DFT results

An ordered monolayer of the carboxylic acid C13H23F3O2 (R-COOH → RCOO* + ½ H2, R = 12,12,12-trifluorododecyl) on clean Ni(111) (3.85 molecules per nm², 1 per cell) was studied in r2SCAN+rVV10 on rev-vdW-DF2 geometries (remark: this kind of calculation missed its lab check; such changes were mostly too negative), where its change in work function on coating equals -0.48 eV. An ordered monolayer of the thiol C11H25NS (R-SH → RS* + ½ H2, R = 11-aminoundecyl) on clean Al(111) (3.63 molecules per nm², 1 per cell) was studied in r2SCAN+rVV10 on rev-vdW-DF2 geometries (remark: this kind of calculation missed its lab check; such changes were mostly too negative; a thicker slab binds a little more weakly), where its change in work function on coating equals -0.63 eV. Within rev-vdW-DF2, an ordered monolayer of the thiol C7H8S (R-SH → RS* + H*, R = benzyl, H* on a surface anion) on pristine (001) facet of monoclinic-phase HfO2 (3.79 molecules per nm², 2 per cell) (remark: this kind of calculation missed its lab check; such changes were mostly too negative; the surface may rebuild to a lower form) is found to have a change in work function on coating (the step in the vacuum level, with no band bending) of -1.25 eV. Within optB88-vdW on rev-vdW-DF2 geometries, an ordered monolayer of the amine C12H27N (R-NH2 → RNH2*, R = dodecyl) on bare Ir(111) (4.49 molecules per nm², 2 per cell) (remark: this kind of calculation missed its lab check; such changes were mostly too negative; noisy by about 0.05 eV) is found to have a change in work function on coating of -3.43 eV. An ordered monolayer of the thiol C11H25NS (R-SH → RS* + ½ H2, R = 11-aminoundecyl) on bare Co(0001) (5.44 molecules per nm², 2 per cell) was studied in BEEF-vdW on rev-vdW-DF2 geometries (remark: this kind of calculation missed its lab check; such changes were mostly too negative), where its change in work function on coating equals -1.39 eV. Within r2SCAN+rVV10 on rev-vdW-DF2 geometries, an ordered monolayer of the sulfonic acid C12H26O3S (R-SO3H → RSO3* + H*, R = dodecyl, H* on a surface anion) on adsorbate-free rutile-type TiO2(110) (2.61 molecules per nm², 1 per cell) (remark: this kind of calculation missed its lab check; sensitive to the slab's thickness; such changes were mostly too negative) is found to have a change in work function on coating (the step in the vacuum level, with no band bending) of -0.68 eV. An ordered monolayer of the amine C6H7N (R-NH2 → RNH2*, R = phenyl) on hexagonal La2O3, clean (0001) surface (4.99 molecules per nm², 2 per cell) was studied in BEEF-vdW on rev-vdW-DF2 geometries (remark: this kind of calculation missed its lab check; such changes were mostly too negative), where its change in work function on coating (the step in the vacuum level, with no band bending) equals -0.36 eV. Within rev-vdW-DF2, an ordered monolayer of the carboxylic acid C12H24O2 (R-COOH → RCOO* + ½ H2, R = undecyl) on clean Pt(111) (5 molecules per nm², 1 per cell) (remark: this kind of calculation missed its lab check; such changes were mostly too negative) is found to have a change in work function on coating of -2.15 eV.